{"formula": "tetragonal PbGaAlSe₄", "sg": "P4/nbm, No. 125", "xc": "optB88-vdW", "formation energy from the elements [eV atom⁻¹]": -0.74}
{"formula": "monoclinic Cs₃Rb₅S₄", "sg": "Pm, No. 6", "xc": "DFT (r2SCAN)", "formation energy from the elements [eV atom⁻¹]": -1.21}
{"formula": "tetragonal WPt₂Ni", "sg": "I4/mmm, No. 139", "xc": "AM05", "formation energy from the elements [eV atom⁻¹]": -0.27}
{"formula": "CdZn5Se6", "sg": "R3m", "xc": "vdW-DF2", "formation energy from the elements [eV atom⁻¹]": -0.72}